DFT results

Sn solutes at the coherent Σ3 (112) twin, tilt axis [1-10], in bcc Mo, 1.37 solute atoms per nm² by RPBE (remark: the same calculation in r2SCAN missed its lab check) => energy change on moving the solute from its most stable bulk Mo site to the most stable segregation site (negative if bound) -0.25 eV